First-principles data

Ba2YbSbO6(110) surface (Fm-3m, #225) (terminated by 2 O, with Ba2YbSbO2 beneath) was studied in r2SCAN meta-GGA, where its surface energy equals 1.59 J/m2.

The (0001) surface of MoSeS (molybdenum sulfide selenide) (P-3m1, #164) (S-terminated, with Mo beneath) was studied in r2SCAN+rVV10, where its surface energy equals 0.18 J/m2.

SrCo2Sn8(110) surface (Cccm, #66) (terminated by a half layer of Sn, with Sr beneath) was studied in r2SCAN meta-GGA, where its surface energy equals 0.51 J/m2.

Within r2SCAN meta-GGA, the (100) surface of W2MoCoB3 (Cmcm) (ending in W2MoCoB3 over W2MoCoB3) is found to have a surface energy of 4.22 J/m2.

Ba3O2S(10-11) surface (P-3m1, #164) (terminated by a half layer of S, with Ba beneath) was studied in r2SCAN meta-GGA, where its surface energy equals 0.47 J/m2.

Within r2SCAN meta-GGA, Ru3Sn7(100) surface (Im-3m, #229) (terminated by a half layer of Sn, with RuSn4 beneath) is found to have a surface energy of 1.26 J/m2.

Within r2SCAN meta-GGA, ZrPtZn5(112) surface (P4/mmm, #123) (terminated by 2 Zn, with ZrPtZn beneath) is found to have a surface energy of 1.42 J/m2.

The (001) surface of Sr(H2PO2)2 (strontium hypophosphite) (C2/c, #15) (HO-terminated, with O beneath) was studied in r2SCAN+rVV10, where its surface energy equals 0.39 J/m2.

Pr6N3S4Br(103) surface (Pnma, #62) (terminated by Br (out of SBr), with PrS, PrBr, S, S (out of SBr) and S beneath) was studied in r2SCAN meta-GGA, where its surface energy equals 0.78 J/m2.

tetragonal zircon bismuth vanadate(100) surface (O-terminated, with BiVO2 beneath) was studied in r2SCAN meta-GGA, where its surface energy equals 0.37 J/m2.

Within r2SCAN+rVV10, InAsS(100) surface (P21/m, #11) (S-terminated, with In beneath) is found to have a surface energy of 0.45 J/m2.

Within r2SCAN meta-GGA, Y2In(0001) surface (P63/mmc, #194) (Y-terminated, with Y2In2 beneath) is found to have a surface energy of 1.18 J/m2.

Within r2SCAN+U, olivine iron phosphate(110) surface (O-terminated, with O, P, a half layer of O, Fe, a half layer of O, O, O and P beneath) is found to have a surface energy of 1.01 J/m2.

Within r2SCAN meta-GGA, EuCr2As2(001) surface (I4/mmm, #139) (terminated by a half layer of Eu, with As beneath) is found to have a surface energy of 0.81 J/m2.

Ni2Ge3O8(110) surface (C2/m, #12) (O-terminated, with O and Ni beneath) was studied in r2SCAN+U, where its surface energy equals 1.39 J/m2.

The (001) surface of Ag2Pd(NO2)4 (P21/c) (ending in O (out of AgN2O) over O, AgN2 (out of AgN2O) and 3 O) was studied in r2SCAN meta-GGA, where its surface energy equals 0.12 J/m2.

The (010) surface of Ca2BiO2(AsO4) (Cmc21) (ending in 2 O over OAs) was studied in r2SCAN meta-GGA, where its surface energy equals 0.64 J/m2.

Within r2SCAN meta-GGA, the (110) surface of Ca5Pd2In (I4/mcm) (ending in half a plane of Ca4Pd2 over Pd) is found to have a surface energy of 0.82 J/m2.

Within r2SCAN meta-GGA, Na2Mn(NH2)4(100) surface (P21/c, #14) (terminated by 2 H, with a half layer of H, a half layer of N, N, a half layer of H and NaMn beneath) is found to have a surface energy of 0.18 J/m2.

The (111) surface of CuCoF4 (Cmmm) (ending in 2 F over CuCo) was studied in r2SCAN+U, where its surface energy equals 0.46 J/m2.

BaSi6N8(110) surface (Imm2, #44) (terminated by a half layer of Ba, with N beneath) was studied in r2SCAN meta-GGA, where its surface energy equals 1.95 J/m2.

Within r2SCAN meta-GGA, the (101) surface of Cu2ZnSnSe4 (I-42m) (ending in half a plane of Zn over Se) is found to have a surface energy of 0.54 J/m2.

Within r2SCAN meta-GGA, Mg2RuO4(110) surface (P4122, #91) (terminated by a half layer of Mg, with Mg2Ru2O6 beneath) is found to have a surface energy of 1.42 J/m2.

Within r2SCAN meta-GGA, full-Heusler LiRhGa2(111) surface (terminated by a half layer of Li, with Ga beneath) is found to have a surface energy of 0.96 J/m2.

Within r2SCAN+rVV10, Ba4WN4Cl2(100) surface (P21/m, #11) (terminated by a half layer of Ba, with N beneath) is found to have a surface energy of 0.61 J/m2.

The (010) surface of KCuUS3 (Cmcm) (ending in K over 2 S) was studied in r2SCAN meta-GGA, where its surface energy equals 0.33 J/m2.

Ba2In(100) surface (Pnma, #62) (Ba-terminated, with Ba and In beneath) was studied in r2SCAN meta-GGA, where its surface energy equals 0.44 J/m2.

MgCrF6(10-11) surface (R-3, #148) (terminated by a half layer of Mg, with F beneath) was studied in r2SCAN+U, where its surface energy equals 0.56 J/m2.

shandite Ni3Sn2S2(0001) surface (terminated by a half layer of Sn, with S beneath) was studied in r2SCAN meta-GGA, where its surface energy equals 0.48 J/m2.

Y2AlSi2(011) surface (Immm, #71) (YSi-terminated, with Al beneath) was studied in r2SCAN meta-GGA, where its surface energy equals 1.22 J/m2.

Within r2SCAN meta-GGA, Heusler Co2VSi(110) surface (Co2VSi-terminated, with Co2VSi beneath) is found to have a surface energy of 2.46 J/m2.

Within r2SCAN meta-GGA, the (01-13) surface of Sc2C (discandium carbide) (P-3m1, #164) (Sc-terminated, with C beneath) is found to have a surface energy of 1.20 J/m2.